Relaxed structures from a DFT study of the reaction SiH2I2* → SiH2I* + I* on Si-terminated IrSi(011) (axes b < a < c) precovered with 5.1 F per nm²

They can include metastable forms and reference structures, such as a clean host or a free molecule. Learned potentials proposed many of the starting structures, and made any amorphous part.

A slab (F8Ir48Si48), relaxed in rev-vdW-DF2 with the first 48 atoms held:
104
Lattice="13.176 0 0 -5.5698 11.9409 0 0 0 25" pbc="T T F"
Si 6.923 2.416 6
Si -0.296 2.818 6
Si 2.237 5.401 6
Si 8.194 5.803 6
Si -2.449 8.386 6
Si 3.507 8.788 6
Si 6.04 11.371 6
Si -1.179 11.774 6
Ir 0.398 0.6 6.788
Ir 4.62 2.107 6.788
Ir 8.888 3.585 6.788
Ir -0.066 5.092 6.788
Ir 4.201 6.571 6.788
Ir 8.423 8.078 6.788
Ir -0.485 9.556 6.788
Ir 3.737 11.063 6.788
Ir 6.696 0.194 7.05
Ir 10.963 1.672 7.05
Ir 2.009 3.179 7.05
Ir 6.277 4.657 7.05
Ir -2.677 6.164 7.05
Ir 1.59 7.643 7.05
Ir 5.812 9.15 7.05
Ir -3.096 10.628 7.05
Si 2.703 0.961 7.837
Si 8.66 1.364 7.837
Si 11.193 3.947 7.837
Si 3.973 4.349 7.837
Si 6.506 6.932 7.837
Si -0.713 7.334 7.837
Si 1.82 9.917 7.837
Si 7.777 10.319 7.837
Si 12.434 0.724 8.916
Si 5.215 1.126 8.916
Si 7.747 3.709 8.916
Si 0.528 4.111 8.916
Si 3.061 6.694 8.916
Si 9.018 7.096 8.916
Si -1.625 9.68 8.916
Si 4.331 10.082 8.916
Ir 10.131 0.415 9.704
Ir 1.222 1.894 9.704
Ir 5.444 3.401 9.704
Ir 9.712 4.879 9.704
Ir 0.758 6.386 9.704
Ir 5.025 7.864 9.704
Ir -3.929 9.371 9.704
Ir 0.339 10.849 9.704
Ir 7.506 1.5 9.879
Ir -1.372 2.958 9.879
Ir 2.82 4.485 9.879
Ir 7.118 5.944 9.879
Ir -1.867 7.471 9.879
Ir 2.431 8.929 9.879
Ir 6.623 10.455 9.879
Ir -2.255 11.914 9.878
Si 3.506 2.266 10.7
Si 9.503 2.642 10.701
Si -1.181 5.252 10.7
Si 4.817 5.627 10.701
Si 7.308 8.237 10.7
Si 0.131 8.613 10.7
Si 2.622 11.222 10.701
Si -4.556 11.598 10.7
Si 0.125 2.083 11.931
Si 6.081 2.486 11.931
Si 8.615 5.068 11.93
Si 1.395 5.472 11.931
Si 3.928 8.054 11.931
Si -3.292 8.457 11.93
Si -0.758 11.039 11.93
Si 5.198 11.442 11.931
Ir 6.848 0.256 12.481
Ir 10.955 1.836 12.48
Ir 2.162 3.241 12.479
Ir 6.269 4.822 12.481
Ir -2.524 6.226 12.48
Ir 1.582 7.807 12.48
Ir 5.965 9.211 12.48
Ir -3.104 10.791 12.479
Ir 4.158 1.303 12.712
Ir 8.355 2.826 12.712
Ir -0.528 4.288 12.71
Ir 3.669 5.811 12.712
Ir 7.961 7.273 12.711
Ir -1.018 8.796 12.711
Ir 3.275 10.259 12.712
Ir 7.472 11.781 12.712
Si 9.048 0.61 13.585
Si 1.857 0.994 13.585
Si 4.362 3.595 13.584
Si 10.347 3.98 13.584
Si -0.326 6.58 13.585
Si 5.66 6.964 13.585
Si 8.164 9.565 13.584
Si 0.973 9.949 13.585
F 9.212 0.583 15.182
F 1.764 1.131 15.181
F 4.524 3.569 15.181
F 10.254 4.117 15.181
F -0.163 6.553 15.181
F 5.567 7.101 15.181
F 8.327 9.54 15.181
F 0.881 10.086 15.182
